When the 180° DW on (31-40) in wurtzite-type CuI (IDB* with kinks 3.5 u.c. apart, migration step = shift of the existing kinks) is calculated with LDA on r2SCAN+rVV10 geometries (remark: not checked against measurements; a lower form on the path isn't counted), the DW energy is 21.4 mJ/m² and the E_a for one-step motion of the whole domain wall, per unit area is 48.7 mJ/m².

When a Sn-on-Se substitution in monoclinic arsenic triselenide (occupying 4e with 2 As neighbours at an average 2.41 Å) is calculated with hybrid DFT (HSE06) (remark: a charge may not be stable; a further charge may be stable), the lowest stable defect charge state is -2 e.

When the gas-phase ligand exchange TaI5 + SiH3N(CH3)2 → Ta(N(CH3)2)I4 + SiH3I is calculated with transition-state theory with Eckart tunneling on ωB97M-V//ωB97X-D3(BJ) (remark: not checked against measurements), the common logarithm of the high-pressure limiting rate coefficient in cm³ molecule⁻¹ s⁻¹ at 100 °C is -21.7, the common logarithm of the high-pressure limiting rate coefficient in cm³ molecule⁻¹ s⁻¹ at 200 °C is -20.6, the common logarithm of the high-pressure limiting rate coefficient in cm³ molecule⁻¹ s⁻¹ at 300 °C is -19.9 and the common logarithm of the high-pressure limiting rate coefficient in cm³ molecule⁻¹ s⁻¹ at 400 °C is -19.4.

We ran optB88-vdW//rev-vdW-DF2 on the loss of one Cl atom from adsorbed MoCl5 to the Mo(110) surface, leaving MoCl4* and Cl*, at a chlorine precoverage of 5.3 atoms per nm² (surface cell area 1.12 nm²) (remark: this method puts whole depositions too far uphill; the layer rearranges into a higher form than its reference, and a lower one may exist; it may split as it lands) and found that its Δ_rE for separately adsorbed species is -1.12 eV.